According to rev-vdW-DF2, an adlayer of Me-amd on Al/Cu-terminated θ-CuAl2(101) (1.41 nm² cell, Me-amd: N,N'-dimethylacetamidinate) (remark: not checked against measurements; the surface itself rearranges; at best metastable in rev-vdW-DF2) has a mean formation energy per adsorbate (3.6 per nm², against CH4(g), NH3(g) and H2(g)) of 3.22 eV.